First-principles data

1. TMS-functionalized amorphous SiO2 with 2.1 O-TMS groups/nm² and 2.1 OH groups/nm², etch step (*O)3Si(OH) + HCl(g) → (*O)3SiCl + H2O(g) (HCl replacing OH), reacting Si initially has O nearest neighbors at 1.60, 1.61, 1.62 and 1.65 Å and loses its bond to the one at 1.62 Å, 1.45 nm² cell: transition-state theory on HSE06-D3(BJ)//r2SCAN+rVV10 (remark: r2SCAN+rVV10 missed its lab check on barriers; one patch of a glass that a learned potential made; one site of one small amorphous model) log10 of the rate of crossing the barrier in s⁻¹ (from the gas at 1 Torr, per free site, 25 °C) -17.1, log10 of the rate of crossing the barrier in s⁻¹ (from the gas at 1 Torr, per free site, 250 °C) -8.8, log10 of the rate of crossing the barrier in s⁻¹ (from the gas at 1 Torr, per free site, 600 °C) -4.3, log10 of the rate constant of crossing the barrier in s⁻¹ (from the adsorbed state, 25 °C) -11.7, log10 of the rate constant of crossing the barrier in s⁻¹ (from the adsorbed state, 250 °C) -1.5, log10 of the rate constant of crossing the barrier in s⁻¹ (from the adsorbed state, 600 °C) 3.9